compound, space group, functional, onset of strong absorption (10 per μm) [eV], reflectance at 589 nm [%], refractive index at 589 nm, extinction coefficient at 589 nm, refractive index at 193 nm, extinction coefficient at 193 nm
LuSeH, "P-6m2, hexagonal", HSE06 hybrid DFT, 3.855, 23.76, 2.902, 0.000, 2.669, 2.387